Task: estimate the DFT (LDA) result for cubic cesium tantalum bromide (Cs2TaBr6) in Fm-3m, cubic.
Answer: density of states N(E) averaged over approximately E_F ± 0.4 eV 0.774 states/eV per atom

Q: What does hybrid DFT (HSE06) give for monoclinic La2AgZn intermetallic in Pm, monoclinic?
A: The density of states N(E) averaged over approximately E_F ± 0.4 eV is 0.886 states/eV per atom.

Q: What does DFT (r2SCAN) give for the Pd(Ni) defect in rhombohedral zirconium nickel sulfide (ZrNi3S3) in R-3, rhombohedral (1/12 substitution)?
A: The density of states N(E) averaged over approximately E_F ± 0.4 eV is 0.573 states/eV per atom, the spin polarization near E_F is -28.84 %, the total magnetization of the cell is 5.87 μ_B and the maximum atom-resolved spin moment is 0.487 μ_B.

Q: What does MS0 give for the neutral V(Mo) defect in cubic Ta3Mo intermetallic in Fm-3m, cubic (32-atom simulation cell)?
A: The density of states N(E) averaged over approximately E_F ± 0.4 eV is 1.053 states/eV per atom.

Q: What does HSEsol give for monoclinic hafnium disilicide in C2/c, monoclinic?
A: The density of states N(E) averaged over approximately E_F ± 0.4 eV is 0.204 states/eV per atom.

Q: What does HISS give for the neutral V(Ba) defect in orthorhombic BaMg4Pd intermetallic in Pmma, orthorhombic (24-atom simulation cell)?
A: The density of states N(E) averaged over approximately E_F ± 0.4 eV is 0.480 states/eV per atom.

Q: What does SCAN+rVV10 give for orthorhombic NbMoS2Se2 in Imm2, orthorhombic?
A: The density of states N(E) averaged over approximately E_F ± 0.4 eV is 0.347 states/eV per atom.

Task: estimate the N12-SX result for hexagonal Mg3YZn3 intermetallic in P6_3/m, hexagonal.
Answer: density of states N(E) averaged over approximately E_F ± 0.4 eV 0.276 states/eV per atom

Q: What does PBEsol+SOC give for tetragonal strontium manganese silicide (SrMnSi) in P4/nmm, tetragonal?
A: The density of states N(E) averaged over approximately E_F ± 0.4 eV is 0.733 states/eV per atom, the maximum atom-resolved spin moment is 2.255 μ_B and the magnitude of the largest atomic orbital magnetic moment is 0.027 μ_B.

Q: What does vdW-DF2 give for Ti2TaMoCo8 in Pmm2?
A: The density of states N(E) averaged over approximately E_F ± 0.4 eV is 1.630 states/eV per atom, the spin polarization near E_F is -7.53 % and the maximum atom-resolved spin moment is 0.327 μ_B.

Q: What does r2SCAN-L give for orthorhombic titanium tungsten molybdenum boride (Ti3WMo2B4) in Amm2, orthorhombic?
A: The density of states N(E) averaged over approximately E_F ± 0.4 eV is 0.372 states/eV per atom.

Task: estimate the DFT-PBEsol result for the neutral Ar(i) defect in tetragonal Ba5InGa2 intermetallic in I4/mcm, tetragonal (32-atom simulation cell) (remark: doubtful: it relaxed to a cell whose proportions differ from the given one's by over 8%).
Answer: density of states N(E) averaged over approximately E_F ± 0.4 eV 1.105 states/eV per atom

Task: estimate the r2SCAN+SOC result for the neutral Ti(Hf) defect in rhombohedral hafnium titanium nitride (Hf6TiN7) in R-3, rhombohedral (28-atom simulation cell).
Answer: density of states N(E) averaged over approximately E_F ± 0.4 eV 0.347 states/eV per atom

Q: What does optB86b-vdW give for As substituting for Ge in HfGe in Fm-3m (1 in 16)?
A: The density of states N(E) averaged over approximately E_F ± 0.4 eV is 0.284 states/eV per atom.

Q: What does hybrid DFT (HSE06) give for Y substituting for La in La2Au2Ga in P4/mbm (1 in 12)?
A: The density of states N(E) averaged over approximately E_F ± 0.4 eV is 0.575 states/eV per atom.

Q: What does MS-B86bl give for the neutral Ta(Ni) defect in tetragonal Ti2TaNi2Al5 intermetallic in P4/mbm, tetragonal (40-atom simulation cell)?
A: The density of states N(E) averaged over approximately E_F ± 0.4 eV is 0.598 states/eV per atom.

Q: What does DFT (r2SCAN) give for tetragonal platinum nickel palladium germanide (Pt4Ni3PdGe4) in I-42m, tetragonal?
A: The density of states N(E) averaged over approximately E_F ± 0.4 eV is 0.222 states/eV per atom and the energy relative to the composition-weighted average of PtNiGe and PtPdGe in their P4/nmm forms is 12.98 meV/atom.

Task: estimate the DFT-PBEsol result for Au substituting for Zn in CaPtZnAl2 in I4mm (1 in 9).
Answer: density of states N(E) averaged over approximately E_F ± 0.4 eV 0.483 states/eV per atom

Q: What does hybrid DFT (HSE06) give for the neutral H(i) defect in tetragonal nickel indium telluride (Ni5InTe) in P4/mmm, tetragonal (28-atom simulation cell)?
A: The density of states N(E) averaged over approximately E_F ± 0.4 eV is 0.400 states/eV per atom.

Task: estimate the DFT (r2SCAN) result for the neutral In(Ti) defect (15-fold site) in orthorhombic titanium indium nitride (Ti3InN) in Cmmm, orthorhombic (30-atom simulation cell).
Answer: density of states N(E) averaged over approximately E_F ± 0.4 eV 0.628 states/eV per atom

Q: What does rVV10 give for 1T-platinum diselenide in P-3m1, trigonal?
A: The density of states N(E) averaged over approximately E_F ± 0.4 eV is 0.296 states/eV per atom.

Q: What does DFT-PBEsol give for a neutral Sb-on-As antisite in HfZrSbAs in P63mc (32-atom cell)?
A: The density of states N(E) averaged over approximately E_F ± 0.4 eV is 0.300 states/eV per atom.

Q: What does HISS give for the Sb(Ca) defect in orthorhombic calcium titanium oxide (CaTi2O4) in Cmcm, orthorhombic (1/6 substitution)?
A: The density of states N(E) averaged over approximately E_F ± 0.4 eV is 0.107 states/eV per atom.

Q: What does hybrid DFT (HSE06) give for the Se(Te) defect in trigonal palladium tin telluride (Pd6SnTe2) in P31m, trigonal (1/12 substitution)?
A: The density of states N(E) averaged over approximately E_F ± 0.4 eV is 0.369 states/eV per atom.